Computed values

compound & symmetry & system & functional & calculated VBM–CBM gap [eV] \\
\hline
Mg2Gd3Cd & Cmmm & on the lattice of Mg2Gd3In & PBEsol & 0.0 \\
Ba-Rh-Pb compound BaRh3Pb2 & P6/mmm, hexagonal & in the BaRh3Sn2 lattice & AM05 & 0.0 \\
RbHg2AlTe4 (rubidium mercury aluminum telluride) & I222, orthorhombic & - & evGW@r2SCAN & 2.5 \\
SrCoPdO6 (strontium cobalt palladium oxide) & P-31m, trigonal & uniaxial [0001] strain of +2%, laterally clamped & optPBE-vdW & 0.0 \\
LaLiCdAs2 (lanthanum lithium cadmium arsenide) & P3m1, trigonal & ε_biax = -0.75% in the (0001) plane & DSH & 1.1 \\
In2MgSeSTe2 & Cm, monoclinic & - & HSE06 & 1.3 \\
Hg4CdSeTe4 & Imm2, orthorhombic & - & vdW-DF-cx & 0.0 \\
Li2AgF3 (lithium silver fluoride) & P-3m1, trigonal & pressurized to 1.5 GPa & r2SCANh & 3.5 \\
Mo2Y2O7 pyrochlore & - & -0.8% axial strain in the [001] direction & PBEsol+DMFT & 0.0 \\
AlGaPd2Co2Re2 & P-4m2, tetragonal & - & PBEsol+DMFT & 0.0 \\
NaAgMnTe2 (sodium silver manganese telluride) & Cm, monoclinic & - & HSE06 & 1.8 \\
B7N2P3As2 & R3m, rhombohedral & - & HLE16 & 0.4 \\